{"formula": "4H-SiC(000-1), with one H on each top C atom, after adsorbing 6.1 HCl per nm²", "case": "0.98 nm² cell", "xc": "r²SCAN+rVV10", "remark": "a rebuilt layer, which a real surface needn't reach; on the hexagonally stacked one of this polytype's two terraces", "mean Bader charge before the modification (lifted surface Si bonded to 3 Cl of the added atoms) [e]": 2.91, "mean Bader charge after the modification (lifted surface Si bonded to 3 Cl of the added atoms) [e]": 2.95, "mean length of the intact back bonds to C before the modification (lifted surface Si bonded to 3 Cl of the added atoms) [Å]": 1.873, "mean length of the intact back bonds to C after the modification (lifted surface Si bonded to 3 Cl of the added atoms) [Å]": 1.855}
{"formula": "initially bare Si(111)-(2×2) adatom–rest-atom surface after adsorption of 7.8 HCl per nm²", "case": "surface area of 1.53 nm² per cell", "xc": "r²SCAN+rVV10", "remark": "a rebuilt layer, which a real surface needn't reach", "mean Bader charge before the modification (surface Si bonded to 1 H of the added atoms) [e]": 0.09, "mean length of the intact back bonds to Si before the modification (surface Si bonded to 1 H of the added atoms) [Å]": 2.386, "mean length of the intact back bonds to Si after the modification (surface Si bonded to 1 H of the added atoms) [Å]": 2.346}
{"formula": "initially bare InP(110), after adsorbing 2.0 O per nm²", "case": "1.47 nm² cell", "xc": "r²SCAN+rVV10", "remark": "a rebuilt layer, which a real surface needn't reach", "mean Bader charge before the modification (surface In bonded to 2 O of the added atoms) [e]": 0.87, "mean Bader charge after the modification (surface In bonded to 2 O of the added atoms) [e]": 1.34, "mean length of the intact back bonds to P before the modification (surface In bonded to 2 O of the added atoms) [Å]": 2.514, "mean length of the intact back bonds to P after the modification (surface In bonded to 2 O of the added atoms) [Å]": 2.559}
{"formula": "Br-covered ZrN(100) at a coverage of 1.2 Br atoms/nm², starting from the clean surface", "case": "surface area of 0.84 nm² per cell", "xc": "r²SCAN+rVV10", "mean Bader charge before the modification (surface Zr bonded to 1 Br of the added atoms) [e]": 2.00, "mean Bader charge after the modification (surface Zr bonded to 1 Br of the added atoms) [e]": 2.16, "mean length of the intact back bonds to N before the modification (surface Zr bonded to 1 Br of the added atoms) [Å]": 2.267, "mean length of the intact back bonds to N after the modification (surface Zr bonded to 1 Br of the added atoms) [Å]": 2.303}
{"formula": "SrO-terminated tetragonal SrTiO3(001), hydroxylated and reconstructed, with bridging OH (two Sr each) and lattice OH, plus 5.0 adsorbed HCl per nm²", "case": "surface area of 1.21 nm² per cell", "xc": "r²SCAN+rVV10", "remark": "a rebuilt layer, which a real surface needn't reach", "mean Bader charge before the modification (surface O bonded to 1 H of the added atoms) [e]": -1.33, "mean Bader charge after the modification (surface O bonded to 1 H of the added atoms) [e]": -1.29, "mean length of the intact back bonds to Sr, Ti before the modification (surface O bonded to 1 H of the added atoms) [Å]": 2.344, "mean length of the intact back bonds to Sr, Ti after the modification (surface O bonded to 1 H of the added atoms) [Å]": 2.481}
{"formula": "initially bare α-MoO3(010), after adsorbing 5.4 HBr per nm²", "case": "1.29 nm² cell", "xc": "r²SCAN+rVV10", "remark": "a rebuilt layer, which a real surface needn't reach; the slab may be too thin", "mean Bader charge before the modification (surface O bonded to 1 H of the added atoms) [e]": -1.13, "mean Bader charge after the modification (surface O bonded to 1 H of the added atoms) [e]": -1.21, "mean length of the intact back bonds to Mo before the modification (surface O bonded to 1 H of the added atoms) [Å]": 1.939, "mean length of the intact back bonds to Mo after the modification (surface O bonded to 1 H of the added atoms) [Å]": 1.957}
{"formula": "rearranged bare (0001)-oriented beta-Si3N4 surface after adsorbing 9.3 × 10¹⁴ Cl atoms/cm²", "case": "surface area of 1.50 nm² per cell", "xc": "r²SCAN+rVV10", "remark": "a rebuilt layer, which a real surface needn't reach", "mean Bader charge before the modification (surface Si bonded to 1 Cl of the added atoms) [e]": 3.10, "mean Bader charge after the modification (surface Si bonded to 1 Cl of the added atoms) [e]": 3.16, "mean length of the intact back bonds to N before the modification (surface Si bonded to 1 Cl of the added atoms) [Å]": 1.753, "mean length of the intact back bonds to N after the modification (surface Si bonded to 1 Cl of the added atoms) [Å]": 1.740}
{"formula": "diamond(100)-(2×1), with one H on each dimer atom, after replacing 11.9 H per nm² by Br", "case": "surface area of 1.01 nm² per cell", "xc": "r²SCAN+rVV10", "remark": "a rebuilt layer, which a real surface needn't reach", "mean Bader charge before the modification (surface C bonded to 1 Br of the added atoms) [e]": 0.00, "mean Bader charge after the modification (surface C bonded to 1 Br of the added atoms) [e]": -0.03, "mean length of the intact back bonds to C before the modification (surface C bonded to 1 Br of the added atoms) [Å]": 1.519, "mean length of the intact back bonds to C after the modification (surface C bonded to 1 Br of the added atoms) [Å]": 1.545}
{"formula": "Pd(111) + 22.9 F/nm² (adsorbed on the bare surface)", "case": "surface area of 0.79 nm² per cell", "xc": "r²SCAN+rVV10", "remark": "a rebuilt layer, which a real surface needn't reach; r2SCAN+rVV10's magnetism here may be an artefact", "mean Bader charge before the modification (lifted surface Pd bonded to 4 F of the added atoms) [e]": -0.04, "mean Bader charge after the modification (lifted surface Pd bonded to 4 F of the added atoms) [e]": 1.18, "mean length of the intact back bonds to Pd before the modification (lifted surface Pd bonded to 4 F of the added atoms) [Å]": 2.751, "mean length of the intact back bonds to Pd after the modification (lifted surface Pd bonded to 4 F of the added atoms) [Å]": 2.790}
{"formula": "fluorine-modified amorphous Al2O3 (bare starting surface, 5.4 substitutions/nm², each replacing one O with 2 F)", "case": "surface area of 1.11 nm² per cell", "xc": "r²SCAN+rVV10", "remark": "a rebuilt layer, which a real surface needn't reach; one patch of a glass that a learned potential made; the slab may be too thin", "mean Bader charge before the modification (lifted surface Al bonded to 2 F of the added atoms) [e]": 2.58, "mean Bader charge after the modification (lifted surface Al bonded to 2 F of the added atoms) [e]": 2.61, "mean length of the intact back bonds to O before the modification (lifted surface Al bonded to 2 F of the added atoms) [Å]": 1.767, "mean length of the intact back bonds to O after the modification (lifted surface Al bonded to 2 F of the added atoms) [Å]": 1.790}